Computed values

amorphous SiO₂ with 4.1 OH/nm², band of the antisymmetric deformation of CH3 bonded to N (4 modes per cell) at the reacting site after the step O-H* + O-Hf(C5H5)(NMe2)2* → (O)2Hf(C5H5)(NMe2)* + HNMe2 (earlier: HfCp(NMe2)3 binds at O-H and loses NMe2 as HNMe2), cell covering 1.5 square nanometres | r2SCAN+rVV10 (remark: such values missed their lab check in r2SCAN+rVV10; one small patch, and a learned potential made the glass; the product may have lower forms) | harmonic wavenumber of the band's lowest mode 1469 cm-1 | harmonic wavenumber of the band's highest mode 1510 cm-1 | harmonic wavenumber (as seen by a field normal to the surface) 1504 cm-1 | harmonic wavenumber (as seen by a field parallel to the surface) 1486 cm-1
β-Si₃N₄(0001) covered with NH₂ (6.0 nm⁻²) and NH (6.0 nm⁻²), band of the symmetric N-H stretch of NH2 bonded to Si (2 modes per cell) at the reacting site after the step N-H* + Hf(NMe2)4 → N-Hf(NMe2)3* + HNMe2, cell covering 1.5 square nanometres | r2SCAN+rVV10 (remark: such values missed their lab check in r2SCAN+rVV10; the product may have lower forms) | harmonic wavenumber of the band's lowest mode 3482 cm-1 | harmonic wavenumber of the band's highest mode 3503 cm-1
silicon (100)-(2×1) surface with one NH₂ group and one hydrogen atom per dimer and the groups lined up on one side of the row, band of the Si-N stretch of NH2 bonded to Si (mixed with the motion of the slab's own bonds; 3 modes per cell) at the reacting site before the step N-H* + MoO2Cl2 → N-MoO2Cl* + HCl, cell covering 1.2 square nanometres | r2SCAN+rVV10 | harmonic wavenumber of the band's lowest mode 797 cm-1 | harmonic wavenumber of the band's highest mode 814 cm-1